First-principles data

compound & system & functional & Cd Bader charge q (ground state) [e] & change in Cd Bader charge relative to the perfect crystal [e] \\
\hline
cubic CdTe & P_Te-H_i associate, charge 0, atom: Cd with 1 P at 2.54 Å and 3 Te at 2.87 Å, 2.5 Å from the defect & DFT-r2SCAN & 0.61 & 0.01 \\